DFT results

N-doped rutile TiO2 (2 N on O sites and 1 O vacancy per 16 formula units) (lowest in energy of the arrangements tried, relaxed to σ_ij = 0, Cm space group, indexed on the ideal rutile cell with a ≤ b) was studied in DFT (LDA) (remark: not checked against measurements), where its unit cell parameter a equals 4.559 angstrom, its lattice parameter b equals 4.559 angstrom, its unit cell parameter c equals 2.937 angstrom, its V/f.u. equals 30.52 Å^3 and its maximum angular distortion of the unit cell from 90° equals 0.8 degrees.

Within DFT-r2SCAN, GeLuNi [Pnma] (short axis b, intermediate axis a, long axis c) is found to have a unit-cell parameter a of 6.709 angstrom, a lattice parameter b of 4.145 angstrom and a unit-cell parameter c of 7.160 angstrom.

Within r²SCAN+rVV10, wz-Al0.75Sc0.25N:Ca,Zr with 4.17% Ca and 4.17% Zr as percentages of all cation sites (zero pressure, one Al32Sc12Zr2Ca2N48 SQS) (remark: not checked against measurements) is found to have an a lattice parameter of 3.273 angstrom and a c lattice parameter of 5.025 angstrom.

wurtzite AlN with Mg on 8.33% of the cation sites and Zr on 8.33% of the cation sites (stress-free, one quasi-random Al40Mg4Zr4N48 cell) was studied in DFT-r2SCAN (remark: not checked against measurements), where its a lattice parameter equals 3.178 angstrom and its c lattice parameter equals 5.013 angstrom.